First-principles data

| Compound | Space group | Theory | Result |
|---|---|---|---|
| lone Ti in HfO2 at Δμ(O) = −2.8 eV | - | HSE06 | first-electron relaxation energy 0.987 eV; optical depth of the first trapped electron 2.92 eV; E_bind 0.000 eV |
| F₈PbTh | P4̄ | HSE06 | theoretical min. direct gap 5.03 eV |
| GaSe, doped with 10^16.2 cm⁻³ Cd, grown at 650 °C with anion share 0.9 | - | r2SCAN | log₁₀ of the hole density in cm⁻³ 16.11; acceptor energy level 0.124 eV; supersaturation expressed as a chemical potential difference -0.291 eV |
| C15 LaRu₂ | - | r2SCAN | crystallographic density D_x 10.01 g cm⁻³; E_coh per atom 5.61 eV per atom; DOS at the Fermi level 0.95 per eV per atom |